DFT results

According to HSE06, the S_N–Fe_Ga pair in wurtzite GaN (charge 0, spin 2, about Cs symmetry, nucleus: N with 4 Ga at 1.96 to 1.97 Å, 2.8 Å from the atom with the most spin) has a ¹⁴N principal hyperfine coupling constant (smallest in magnitude) of 2.67 MHz, an intermediate-magnitude principal value of the ¹⁴N hyperfine tensor of 2.70 MHz, a largest-magnitude principal component of the nitrogen-14 hyperfine interaction of 3.99 MHz and a core-polarization contribution to the ¹⁴N isotropic hyperfine coupling constant of -0.23 MHz.